Computed values

We ran HSE06 on orthorhombic Cu2Ta (Immm) (on the lattice of VCu2) and found that its electronic density of states near the Fermi level (within about 0.2 eV) is 0.278 states/eV per atom and its Fermi velocity averaged over the Fermi surface is 6.203 10⁵ m/s.

When tetragonal Zn2Ni5Cu (I4/mmm) is calculated with r²SCAN, the calculated band-gap energy is 0.00 eV.

When tetragonal Ni4Rh (I4/mmm) is calculated with PBEsol, the lattice parameter a is 2.533 Å, the lattice constant c is 17.36 Å, the ρ is 10.07 g/cm³, the mean nearest-neighbour (NN) spacing is 2.463 Å, the shortest Ni–neighbor distance in the first coordination shell is 2.437 Å and the longest Ni–neighbour distance in the first coordination sphere is 2.565 Å.

When trigonal PtBaTeS6 (P312) is calculated with r²SCAN, the calculated band-gap energy is 0.76 eV.

When trigonal Al6P3AsSb2 (P3m1) is calculated with PBEsol (remark: without LO-TO splitting), the highest optical phonon frequency at Γ is 442 cm^-1.

We ran rev-vdW-DF2 on trigonal MoCl6 (P-31m) (at 1 GPa) (remark: doubtful) and found that its mh* (harmonic average over directions) is 0.644 m0.

When monoclinic Ga2InSe4 (Pm) is calculated with r²SCAN+D3(BJ), the formation energy from the elements is -0.58 eV per atom.

We ran vdW-DF-C09 on monoclinic Zr2I4BrCl (Pm) (at 6 GPa) and found that its electronic density of states near the Fermi level (within about 0.2 eV) is 0.360 states/eV per atom.